Neutral antisite Pt on the In sublattice in Pt3In (P6_3/mmc, no. 194) (cell size N_atoms = 24) was studied in r2SCAN, where its DOS near E_F (about ±0.4 eV) equals 0.883 states/eV per atom.
Au5Sn (R32, no. 155) was studied in LDA, where its DOS near E_F (about ±0.4 eV) equals 0.279 states/eV per atom.
Within OFR2, Ga on the Sb site in Hf4SbAs2P (P-6m2, no. 187) (substitution level 1/4) (remark: doubtful: it includes the strain energy of another functional's geometry) is found to have a substitution energy of 0.84 eV.
PdNi2 (P-3m1, no. 164) was studied in r2SCAN, where its lattice constant a equals 2.612 Å, its c lattice constant equals 12.46 Å, its density equals 10.09 g/cm^3, its average nearest-neighbour interatomic distance equals 2.499 Å and its minimum interatomic distance equals 2.445 Å.
Hf3Mn2Ir (P4/mmm, no. 123) was studied in LDA, where its magnetic moment per atom equals 0.00 μ_B/atom.
Within rVV10, P on the S site (site 5 of 6) in WVS3Te (P3m1, no. 156) (substitution level 1/18) is found to have a substitution energy of 1.04 eV.
N on the S site (next to 2 Cd and 2 Hg) in Cd2HgZnS4 (P-4m2, no. 115) (substitution level 1/16) was studied in PBEsol, where its substitution energy equals 3.35 eV.
A (101) slab of CaMg5La4 (P4/mmm, no. 123) (t_film = 15.4 Å) was studied in SOGGA, where its electron work function equals 2.95 eV.
W2MoSi5C8 (R3m, no. 160) was studied in r2SCAN, where its lattice constant a equals 3.098 Å and its c lattice constant equals 65.26 Å.
The (11-20) surface of InMnGaF6 (P312) (8.1 Å film) was studied in PBEsol, where its electron affinity χ equals 3.16 eV.
Within PET-OMat-S (machine-learned potential), a neutral vacancy on the Al sublattice (site 1 of 2) in Y3AlO6 (R-3, no. 148) (relative to the pure elements, supercell of 40 atoms) is found to have an E_f of 12.10 eV.
Experiment gives bulk Ga0.2In0.8P (alloy, F-43m) a band gap of 1.54 eV (single crystal, 300 K, direct, absorption). Within r²SCAN+D3(BJ), the (100) surface of In4GaP5 (I-4m2) (4.1 Å film) is found to have a calculated E_g of 1.76 eV.